Computed values

At the r2SCAN level, Mg2B24C (P-4n2) shows a mean linear CTE at 300 K of 4.1 ppm/°C, a mean coefficient of linear thermal expansion from 300 to 1000 K of 6.9 ppm/°C, a fully quasi-harmonic thermal expansion coefficient at 300 K of 4.1 ppm/°C, an average Gruneisen parameter at 300 K of 1.00, a thermal pressure coefficient γV at 300 K of 2.5 MPa/K and a volumetric expansion from zero-point vibrations relative to the static lattice of 1.30 % of volume.

According to r²SCAN+SOC, positive charge carriers (holes) in Y2SiO4Se (Pbcm) has a Seebeck coefficient (1e+18 cm⁻³ doping, 600 K) of 724 μV K⁻¹, a Seebeck coefficient (1e+19 cm⁻³ doping, 600 K) of 525 μV K⁻¹, a Seebeck coefficient (1e+20 cm⁻³ doping, 600 K) of 327 μV K⁻¹ and a Seebeck coefficient (1e+21 cm⁻³ doping, 600 K) of 123 μV K⁻¹.

According to r²SCAN+SOC, electrons in HgSnS (Cmcm) (remark: The undoped crystal's own electrons and holes change the coefficient by 10 μV/K or more up to 10²⁰ per cm³ at 300 K, up to 10²¹ at 600 K and up to 10²¹ at 900 K, and the second set's often at heavier doping and lower temperature too. Those values hang on the overlap, and on giving electrons and holes the same relaxation time. r2SCAN can close a real gap. HSE06 gives these bands no gap) has a (PF/τ)_max (300 K) of 2.8 ×10¹⁰ W/(m K² s), a (PF/τ)_max (600 K) of 6.9 ×10¹⁰ W/(m K² s) and a (PF/τ)_max (900 K) of 14 ×10¹⁰ W/(m K² s).

According to HSE06+SOC, negative charge carriers (e⁻) in cobalt sulfarsenide (Pmn2_1) has a (PF/τ)_max (300 K) of 14 ×10¹⁰ W/(m K² s), a (PF/τ)_max (600 K) of 48 ×10¹⁰ W/(m K² s) and a (PF/τ)_max (900 K) of 87 ×10¹⁰ W/(m K² s).